Calculations on Pd5TlTe (space group P4/mmm, #123) with r2SCAN yield a N(EF) including spin-orbit coupling of 0.41 per eV per atom.